formula; system; functional; result
an isolated pair of neutral He and Rb atoms; lowest electronic state found, spin-unrestricted; scalar-relativistic r2SCAN; "net number of unpaired spins (0.7 Å apart) 1; net number of unpaired spins (0.8 Å apart) 1; net number of unpaired spins (0.9 Å apart) 1; net number of unpaired spins (1 Å apart) 1; net number of unpaired spins (1.1 Å apart) 1; net number of unpaired spins (1.2 Å apart) 1"
an isolated pair of neutral Rh and Te atoms; lowest electronic state found, spin-unrestricted; scalar-relativistic r2SCAN; "net number of unpaired spins (1.6 Å apart) 1; net number of unpaired spins (1.8 Å apart) 1; net number of unpaired spins (2 Å apart) 3; net number of unpaired spins (2.2 Å apart) 3"